DFT results

We ran r2SCAN on La3BiO6 (P21/c) and found that its ρ_calc is 6.55 g/cm³, its energy relative to competing phases is 99 meV atom⁻¹ and its cohesive energy is 6.12 eV per atom.
We ran r2SCAN on ZnGeAsP (I212121, No. 24) and found that its ρ_calc is 4.78 g/cm³, its energy relative to competing phases is 7 meV atom⁻¹ and its cohesive energy is 3.15 eV per atom.
When Rb2SeO4 (Pnma) is calculated with r2SCAN, the ρ_calc is 3.93 g/cm³, the energy relative to competing phases is -161 meV atom⁻¹ and the cohesive energy is 3.75 eV per atom. As measured, it has a density of 3.9 g/cm³ (rhombic).
We ran r2SCAN on TiCrAs2 (Pmma, No. 51) and found that its ρ_calc is 5.97 g/cm³, its energy relative to competing phases is 25 meV atom⁻¹, its cohesive energy is 4.19 eV per atom and its DOS(EF) is 0.43 per eV per atom.
When KP5 (Pnma) is calculated with r2SCAN, the ρ_calc is 2.34 g/cm³ and the cohesive energy is 3.24 eV per atom.
We ran LDA on Th2CN (R-3m, No. 166) and found that its ρ_calc is 11.54 g/cm³, its energy relative to competing phases is 15 meV atom⁻¹ and its DOS(EF) is 0.39 per eV per atom.
We ran r2SCAN on gallium antimonide (I4/mmm, No. 139) and found that its ρ_calc is 6.71 g/cm³, its energy relative to competing phases is 315 meV atom⁻¹, its cohesive energy is 2.61 eV per atom and its DOS(EF) is 0.49 per eV per atom. In experiments on GaSb (F-43m), the cohesive energy is 139 kcal/mol (four-coordinate structure). In experiments on GaSb (zincblende, F-43m), the density is 5.613 g/cm³.
We ran r2SCAN on TaMo2B2 (P4/mbm) and found that its ρ_calc is 11.13 g/cm³, its energy relative to competing phases is 97 meV atom⁻¹, its cohesive energy is 6.82 eV per atom and its DOS(EF) is 0.48 per eV per atom.
We ran r2SCAN on SrHfN2 (P4/nmm, No. 129) and found that its ρ_calc is 7.33 g/cm³ and its energy relative to competing phases is -93 meV atom⁻¹.
When In2Bi (P63/mmc, No. 194) is calculated with LDA, the ρ_calc is 9.02 g/cm³, the energy relative to competing phases is 16 meV atom⁻¹ and the DOS(EF) is 0.45 per eV per atom.
We ran r2SCAN+rVV10 on NaAsTe2 (C2, No. 5) and found that its ρ_calc is 4.88 g/cm³, its energy relative to competing phases is 26 meV atom⁻¹ and its cohesive energy is 2.72 eV per atom.
When Hf2ZrC2 (C2/m, No. 12) is calculated with r2SCAN, the ρ_calc is 10.32 g/cm³, the energy relative to competing phases is 0 meV atom⁻¹ and the DOS(EF) is 0.35 per eV per atom.
When RhPd4 (I4/m, No. 87) is calculated with r2SCAN, the ρ_calc is 11.85 g/cm³, the energy relative to competing phases is 41 meV atom⁻¹, the cohesive energy is 4.33 eV per atom and the DOS(EF) is 0.90 per eV per atom.
When pyrochlore Lu2V2O7 (Fd-3m, No. 227) is calculated with r2SCAN+U, the ρ_calc is 7.71 g/cm³ and the energy relative to competing phases is 35 meV atom⁻¹.
When MnP-type zirconium monotelluride (Pnma, No. 62) is calculated with r2SCAN, the ρ_calc is 7.31 g/cm³, the energy relative to competing phases is 26 meV atom⁻¹ and the DOS(EF) is 0.37 per eV per atom.
We ran r2SCAN on Y2Al (Pnma, No. 62) and found that its ρ_calc is 4.24 g/cm³, its energy relative to competing phases is -3 meV atom⁻¹, its cohesive energy is 4.28 eV per atom and its DOS(EF) is 0.78 per eV per atom. When it is measured, the density is 4.344 g/cm³ (X-ray density).
We ran r2SCAN on Nb2Rh5 (Cmmm) and found that its ρ_calc is 11.33 g/cm³, its energy relative to competing phases is 3 meV atom⁻¹, its cohesive energy is 6.29 eV per atom and its DOS(EF) is 0.57 per eV per atom.
When Sc2(SO4)3 (R-3) is calculated with r2SCAN, the ρ_calc is 2.52 g/cm³, the energy relative to competing phases is -324 meV atom⁻¹ and the cohesive energy is 5.25 eV per atom. Measurements on Sc2(SO4)3 (R-3) find a density of 2.579 g/cm³.
We ran r2SCAN+rVV10 on AgMgGaSe3 (Cc, No. 9) and found that its ρ_calc is 4.85 g/cm³, its energy relative to competing phases is 26 meV atom⁻¹ and its cohesive energy is 3.48 eV per atom.
When ScZrGe4 (Amm2, No. 38) is calculated with r2SCAN, the ρ_calc is 6.45 g/cm³, the energy relative to competing phases is -1 meV atom⁻¹, the cohesive energy is 4.82 eV per atom and the DOS(EF) is 0.27 per eV per atom.
We ran r2SCAN on SrC6 (P63/mmc, No. 194) and found that its ρ_calc is 3.33 g/cm³, its energy relative to competing phases is -8 meV atom⁻¹, its cohesive energy is 6.86 eV per atom and its DOS(EF) is 0.23 per eV per atom.
We ran r2SCAN on Sr-122 (I4/mmm, No. 139) and found that its ρ_calc is 5.80 g/cm³, its energy relative to competing phases is -72 meV atom⁻¹, its cohesive energy is 4.02 eV per atom and its DOS(EF) is 0.08 per eV per atom. In experiments on SrFe2As2 (I4/mmm), the density is 6.098 g/cm³ (ThCr2Si2 type, single crystal, 250 K, single-crystal x-ray diffraction).
When Ca3Zn3Ga2 (Cmcm, No. 63) is calculated with r2SCAN, the ρ_calc is 4.28 g/cm³, the energy relative to competing phases is 25 meV atom⁻¹, the cohesive energy is 2.46 eV per atom and the DOS(EF) is 0.51 per eV per atom.
When LaCuGa2 (Cmmm, No. 65) is calculated with r2SCAN, the ρ_calc is 6.96 g/cm³, the energy relative to competing phases is 40 meV atom⁻¹, the cohesive energy is 3.95 eV per atom and the DOS(EF) is 0.65 per eV per atom.
When Ca2AlSi3 (Imm2, No. 44) is calculated with r2SCAN, the ρ_calc is 2.52 g/cm³, the energy relative to competing phases is 39 meV atom⁻¹, the cohesive energy is 4.05 eV per atom and the DOS(EF) is 0.29 per eV per atom.
We ran r2SCAN on ringwoodite (magnesium orthosilicate) and found that its ρ_calc is 3.57 g/cm³, its energy relative to competing phases is 55 meV atom⁻¹ and its cohesive energy is 5.80 eV per atom. In experiments on it, the density is 3.549 g/cm³ (γ, 298 K).
When NiAs2O4 (P42/mbc, No. 135) is calculated with r2SCAN+U, the ρ_calc is 4.70 g/cm³ and the energy relative to competing phases is -39 meV atom⁻¹.
We ran r2SCAN on Ti2W (P-3m1, No. 164) and found that its ρ_calc is 9.47 g/cm³, its energy relative to competing phases is 46 meV atom⁻¹, its cohesive energy is 5.77 eV per atom and its DOS(EF) is 1.02 per eV per atom.
When La6Ge2AsTe3 (C2/m, No. 12) is calculated with r2SCAN+rVV10, the ρ_calc is 6.18 g/cm³, the energy relative to competing phases is 0 meV atom⁻¹, the cohesive energy is 5.32 eV per atom and the DOS(EF) is 0.23 per eV per atom.
When tetragonal spinel cadmium manganite is calculated with r2SCAN+U, the ρ_calc is 5.66 g/cm³ and the energy relative to competing phases is -20 meV atom⁻¹.
We ran r2SCAN on NiRh2 (Pnma, No. 62) and found that its ρ_calc is 11.34 g/cm³, its energy relative to competing phases is 37 meV atom⁻¹, its cohesive energy is 5.14 eV per atom and its DOS(EF) is 1.15 per eV per atom.
We ran r2SCAN on clinopyroxene CaZnGe2O6 (C2/c) and found that its ρ_calc is 4.82 g/cm³, its energy relative to competing phases is 10 meV atom⁻¹ and its cohesive energy is 4.99 eV per atom.